Simulation summary

crystal & case & theory & remark & quadrupole coupling constant C_Q of ¹¹⁵In [MHz] & asymmetry η$_{Q}$ of the quadrupole coupling tensor \\
\hline
a-InGaZnO$_{4}$ (low density, 5.24 g/cc) & In atom (bonded to 6 O at 2.06 to 2.34 Å), quenched sample no. 3, free of defects & DFT-r2SCAN & such values missed their lab check, which had only other elements; a learned potential made the glass; the sign means little, as η is near 1 & 236 & 0.94 \\